DFT results

| Compound | Symmetry | Theory | E_f [eV/atom] |
|---|---|---|---|
| rhombohedral BiGeTe2 | #166 | MACE-MPA-0 (machine-learned potential) | -0.12 |
| rhombohedral ordered AgGaS0.5Se1.5 | #160 | DFT (LDA) | -0.06 |